First-principles data

crystal; case; method; average C-Mo bond length to the surface [Å]; average O-Mo bond length to the surface [Å]; mean net Bader charge of the largest adsorbed fragment per molecule [e]; dipole moment change per cell with respect to the uninhibited surface (positive end outward = positive) [e Å]
clean (110) surface of molybdenum; full inhibitor layer of butanal (bound by butanal → C4H7O* + ½ H2), 5.9 molecules per nm² in a 1.54 nm² surface cell; r2SCAN+rVV10; 2.39; 2.19; -0.93; 1.40